DFT results

crystal & symmetry & functional & formation energy [eV/atom] \\
\hline
monoclinic Cd3SSeTe & Cc & r2SCAN & -0.70 \\